DFT results

| crystal | symmetry | case | functional | result |
|---|---|---|---|---|
| Ag3CdNiSe4 | P-43m | -0.5% uniaxial strain along [001] | LDA | average DOS within approximately ±0.2 eV of the Fermi level 0.778 states/eV per atom; DOS spin polarization near E$_F$ -0.86 %; highest spin magnetic moment among all atomic sites 0.586 μ_B |
| Cr$_4$OTe$_3$Cl$_4$ | #25 | - | PBE | average DOS within approximately ±0.4 eV of the Fermi level 0.396 states/eV per atom; DOS spin polarization near E$_F$ 76.38 %; highest spin magnetic moment among all atomic sites 3.803 μ_B |
| PtNi$_3$Ge$_4$ (platinum nickel germanide) | #26 | under uniaxial strain of +3% in the [100] direction | LDA | cell length a 7.111 Å; lattice parameter b 5.745 Å; unit-cell parameter c 5.354 Å; D$_{calc}$ 10.05 g/cc; mean nearest-neighbor separation 2.341 Å; distance from germanium to the closest atom in its first coordination shell 2.313 Å |
| GeSi$_3$O$_8$ | #12 | (100) biaxial strain, ε = +0.5% | r2SCAN | calculated direct band gap 4.224 eV |